First-principles data

SrCa3Mg4 (P4/mmm); r2SCAN (remark: without LO-TO splitting); highest Γ-point phonon frequency 201 cm^-1
vanadium monosulfide (Pnma, #62), uniaxially strained by +0.8% along [100]; PBEsol; theoretical band-gap energy 0.00 eV